DFT results

Formula & Space group & Functional & Energy of formation [eV per atom] \\
\hline
AlAs$_{2}$In$_{5}$Sb$_{4}$ & Cm & r2SCAN+D3(BJ)-ATM & -0.26 \\